DFT results

When Y$_2$GeTaN$_5$ (space group Cmc2$_1$, no. 36) is calculated with DFT-r2SCAN, the valence-band separation E$_{v1}$ − E$_{v2}$ is 0.08 eV.
We ran r²SCAN+rVV10 on Ba$_2$BiBr (space group R-3m, no. 166) and found that its valence-band separation E$_{v1}$ − E$_{v2}$ is 0.00 eV.
We ran DFT-r2SCAN on La$_2$BiInO$_7$ (space group Imma, no. 74) and found that its valence-band separation E$_{v1}$ − E$_{v2}$ is 0.32 eV.
When YAgSe2 (space group P-3m1) is calculated with DFT-r2SCAN, the valence-band separation E$_{v1}$ − E$_{v2}$ is 0.00 eV.
We ran r²SCAN+rVV10 on Ba$_6$N$_3$H$_2$Cl (space group P-3m1, no. 164) and found that its valence-band separation E$_{v1}$ − E$_{v2}$ is 0.01 eV.
When Ba$_4$CaZr$_5$O$_{15}$ (space group I-42m, no. 121) is calculated with DFT-r2SCAN, the valence-band separation E$_{v1}$ − E$_{v2}$ is 0.00 eV.
We ran DFT-r2SCAN on Li$_4$HfS$_4$ (space group C2/m, no. 12) and found that its valence-band separation E$_{v1}$ − E$_{v2}$ is 0.38 eV.
We ran r²SCAN+rVV10 on Sr$_8$AuBi$_5$ (space group I-4, no. 82) and found that its valence-band separation E$_{v1}$ − E$_{v2}$ is 0.00 eV.
We ran DFT-r2SCAN on SrBiSbO$_6$ (space group P-31c, no. 163) and found that its valence-band separation E$_{v1}$ − E$_{v2}$ is 0.00 eV.
We ran DFT-r2SCAN on K2La4Cu4S9 (space group C2/m) and found that its valence-band separation E$_{v1}$ − E$_{v2}$ is 0.00 eV.
We ran r²SCAN+rVV10 on MgGaAlSe$_4$ (space group I-4, no. 82) and found that its valence-band separation E$_{v1}$ − E$_{v2}$ is 0.00 eV.
We ran DFT-r2SCAN on Sr$_2$HfTiO$_6$ (space group Fm-3m, no. 225) and found that its valence-band separation E$_{v1}$ − E$_{v2}$ is 0.00 eV.
We ran DFT-r2SCAN on Rb$_2$Li$_{14}$Pd$_3$O$_{14}$ (space group Immm, no. 71) and found that its valence-band separation E$_{v1}$ − E$_{v2}$ is 0.04 eV.
We ran DFT-r2SCAN on CaBeZr2N4 (space group Cmcm) and found that its valence-band separation E$_{v1}$ − E$_{v2}$ is 0.00 eV.
We ran r²SCAN+rVV10 on C$_{19}$H$_{13}$N$_3$ (space group P-1, no. 2) and found that its valence-band separation E$_{v1}$ − E$_{v2}$ is 0.20 eV.
When Li2Sr2ZrS5 (space group C2/m) is calculated with DFT-r2SCAN, the valence-band separation E$_{v1}$ − E$_{v2}$ is 0.15 eV.
We ran DFT-r2SCAN on Na$_4$Tb$_3$BiS$_8$ (space group R-3m, no. 166) and found that its valence-band separation E$_{v1}$ − E$_{v2}$ is 0.43 eV.
When MgBeSi2As4 (space group I-4) is calculated with DFT-r2SCAN, the valence-band separation E$_{v1}$ − E$_{v2}$ is 0.00 eV.
When Na$_3$CuO$_2$ (space group Ibam, no. 72) is calculated with DFT-r2SCAN, the valence-band separation E$_{v1}$ − E$_{v2}$ is 0.44 eV.
We ran r²SCAN+rVV10 on K$_2$Tl$_2$CdCl$_6$ (space group C2/m, no. 12) and found that its valence-band separation E$_{v1}$ − E$_{v2}$ is 0.24 eV.
We ran r²SCAN+rVV10 on Tl$_2$SnTeO$_6$ (space group P-31c, no. 163) and found that its valence-band separation E$_{v1}$ − E$_{v2}$ is 0.61 eV.
When C$_2$H$_8$AuBrN$_4$S$_2$ (space group C2/c, no. 15) is calculated with r²SCAN+rVV10, the valence-band separation E$_{v1}$ − E$_{v2}$ is 0.09 eV.
We ran r²SCAN+rVV10 on C$_6$H$_{26}$N$_4$O$_{10}$S$_2$ (space group P-1, no. 2) and found that its valence-band separation E$_{v1}$ − E$_{v2}$ is 0.00 eV.
We ran r²SCAN+rVV10 on Na$_2$BiInBr$_6$ (space group R3, no. 146) and found that its valence-band separation E$_{v1}$ − E$_{v2}$ is 1.26 eV.